Computed values

At the rev-vdW-DF2 level, CH3 adsorbed on Mo(110) precovered with 10.7 O per nm² (1.12 nm² cell) (remark: the layer has a lower arrangement that the search missed) shows a net QTAIM charge on the adsorbate of -0.36 e, a change in work function due to adsorption of -0.18 eV and a harmonic ν$_{max}$ of the adsorbate of 2919 1/cm.
According to r2SCAN ΔSCF on r2SCAN+rVV10 geometries, a C atom (bonded to 3 F and C) of intact adsorbed CF3COOH on fluorinated (-111) surface of monoclinic HfO$_2$ with 18.3 F atoms per nm² (surface coverage 0.76 nm⁻²) (remark: its lab check passed, but had no case like this; the surface is metastable, as it has a lower form; a bond of the surface opens) has a C 1s binding energy (referenced to the vacuum level of the adsorbate-free surface, calibrated to one measured line) of 299.05 eV.
According to binary-encounter-Bethe (BEB) theory on G0W0 levels//ωB97X-D3(BJ), gaseous H3PO4 (name: phosphoric acid) (remark: not checked against measurements) has an electron energy at the peak of the ionisation cross section of 94 eV.
At the DD-RSH-CAM level, the $\mathrm{Rh_{Al}}$ defect in GaAl$_3$P$_4$ (P-43m) (atomically ordered alloy) shows a distance between Rh and its nearest neighbor P in the -1 charge state of 2.36 angstrom, a Rh displacement from the ideal lattice site, charge state -1 of 0.00 angstrom, a distance between Rh and its nearest neighbor P in the -2 charge state of 2.34 angstrom and a Rh displacement from the ideal lattice site, charge state -2 of 0.18 angstrom.
At the HSE06 ΔSCF on r2SCAN+rVV10 geometries level, an Al atom (in AlHO; bonded to O, and to 3 O of the surface) of the adsorbed product of the step (O)2AlMe* + H2O → (O)2Al(OH)* + CH4 (earlier: AlMe3 monomer binds at O-H and loses Me as CH4, then the grafted group loses Me as CH4 to another O-H) on hydroxylated α-Al2O3(0001), with 15.3 bridging OH per nm² (coverage 0.73 per nm²) (remark: not checked against measurements; the product may have lower forms) shows an Al 2p3/2 binding energy shift relative to Al bonded to 3 C in gas-phase trimethylaluminum of -1.74 eV.
According to r2SCAN meta-GGA, an unsupported (111) film with a thickness of 5 nm, made of Au (Fm-3m) (21-layer slab) (remark: not checked against measurements) has an energy per atom relative to the bulk crystal at 0 K of 0.038 eV atom⁻¹ and a surface excess energy based on nominal area at 0 K of 0.86 J/m2.
According to RPBE ΔSCF on r2SCAN+rVV10 geometries, a Ti atom (in C6H18N3Ti; bonded to 3 N, and to 3 Cu of the surface) of the adsorbed product of the step Ti(NMe2)4 → Ti(NMe2)3* + NMe2* on clean Cu(100) (surface coverage 0.99 nm⁻²) (remark: not checked against measurements; the product may have lower forms; less sure for a transition metal in a compound) has a core-level Ti 2p3/2 binding-energy shift (relative to Ti bonded to 4 N in gaseous Ti(NMe2)4, after adding the adsorbate-free surface's work function) of -0.96 eV.
According to optB86b-vdW on r2SCAN geometries, Os migration by the interstitial mechanism in TiSi2 (Cmcm) (axes a < c < b) (remark: not checked against measurements) has a migration energy along [100] of 3.24 eV, an upper bound on the migration barrier within the (010) plane of 3.39 eV, an upper bound on the barrier to 3D long-range migration, E$_m$ of 4.50 eV and a highest saddle-point energy along the Os diffusion path relative to bulk Os of 4.93 eV.
At the HSE06 hybrid DFT level, O vacancy with added S near the amorphous HfO$_2$/amorphous SiO$_2$ interface (1.2 Å from interface 1 on the amorphous HfO$_2$ side) (remark: one site in one model; the defect moves or rebonds away from this site) shows a total spin magnetisation in charge state +4 of 0.00 μB, a distance from the S atom to its nearest bonded neighbor, O, in the +4 charge state of 1.567 angstrom and an IAO partial charge on S (charge state +4) of 0.88 e.
At the rev-vdW-DF2 level, the reaction Co(CH3C(O)CHC(CH2)O)(acac)* → Co(acac)* + CH3C(O)CHC(CH2)O* on Si-terminated CoSi2(111) (acac: acetylacetonate) (remark: the saddle has no imaginary mode on a rigid slab; the barrier may be too low, as DFT didn't follow the whole path) shows a net QTAIM charge on the adsorbate in the transition state of -2.44 e and a change in forward activation energy on including zero-point energy of 0.00 eV.
At the LAK on r2SCAN geometries level, an In atom (neighbours O at 2.13, 2.14, 2.14, 2.17 and 2.21 Å; nearest metal In at 3.00 Å; 2.62 Å from the defect) at an O vacancy holding one H (charge 0; as H on metal; the missing O was bonded to 3 In; nearest metals Ga at 2.0 Å, In at 2.3 Å, In at 2.3 Å, In at 2.6 Å and In at 3.7 Å) in amorphous In-Ga-Zn-O (In:Ga:Zn = 4:1:1) (remark: a learned potential made the glass; the structure isn't a minimum in HSE06; it may ionize in a larger cell; this form is never the stable one in HSE06) shows an atomic s spin population ρ$_s$ in the PAW sphere of 0.002 electrons, a n$_p$↑ − n$_p$↓ within the atomic PAW sphere of 0.004 electrons and a d contribution to the atomic spin moment inside the PAW sphere of 0.003 electrons.
According to HSE06 hybrid DFT, the $\mathrm{Pd_{Ti}}$ defect in rhombohedral BaTiO$_3$ (R3m) (remark: less sure for a partly filled d or f shell; a lower state may be missing; the host's gap is unsure) has a (−3/−2) thermodynamic transition level above the valence band edge of 3.36 eV and a (−3/−2) thermodynamic transition level below the conduction band edge of 0.80 eV.
At the HSE06 ΔSCF on r2SCAN+rVV10 geometries level, a surface In atom (bonded to 5 O, and to F of the adsorbate; 1.2 Å below the adsorbate-free surface's top heavy atom; one of 4 alike) beside reacted MoF6 (split into F5MoO (with O from the slab, on In) and F (on In)) on bare (111) surface of cubic bixbyite In$_2$O$_3$ (surface coverage 0.56 nm⁻²) (remark: its lab check passed, but had no case like this; its calibration, in a metal, may not carry over; other products may be lower) shows an In 3d5/2 binding energy (referenced to the vacuum level of the adsorbate-free surface, calibrated to one measured line) of 449.59 eV.
At the rev-vdW-DF2 on r2SCAN+rVV10 geometries level, a single HCl molecule on unsupported monolayer h-BN with a naphthalene-shaped ten-atom nanopore whose 8 edge atoms are singly H-passivated (the two faces of the relaxed defect are inequivalent, one labelled upper) (remark: r2SCAN+rVV10 missed its lab check on the few such cases measured) shows an adsorption energy (in its physisorption well on the upper side on the way in, negative if bound) of -0.241 eV.
According to r2SCAN+rVV10 on rev-vdW-DF2 geometries, an ordered monolayer of the sulfonic acid C8H18O3S (R-SO3H → RSO3* + ½ H2, R = octyl) on clean Al(111) (remark: not checked against measurements; a thicker slab binds a little more weakly; a small difference, which magnifies errors) has a ΔE per added molecule (3.63 → 4.15 molecules/nm², ΔE < 0 favorable) of -2.7 eV and a ΔE per added molecule (4.15 → 4.84 molecules/nm², ΔE < 0 favorable) of -2.1 eV.
According to HSE06 on r2SCAN+rVV10 geometries, Ba,Nb co-doped antipolar orthorhombic Pbca HfO$_2$ with 3.12% Ba and 6.25% Nb on the cation sites (zero external stress, random alloy modelled by one Hf$_{29}$Nb$_2$BaO$_{64}$ SQS) (remark: not checked against measurements) has a calculated band gap (counting any defect levels) of 4.22 eV.